AlAg6Mg [P4/mmm] by r2SCAN meta-GGA → bulk modulus 99 GPa